First-principles data

trigonal B2 Cs1 H8 Rb1 (P-3m1, #164) | r2SCAN | hole effective mass m<sub>h</sub>* in the (001) plane 5.9 m_0 | hole effective mass along [001] 10 m_0
orthorhombic Mn2 O7 Zn3 (Cmc2<sub>1</sub>, #36) | r2SCAN+U | hole effective mass along a 6.5 m_0 | hole effective mass along [001] 7.2 m_0 | hole effective mass along the b axis 9.1 m_0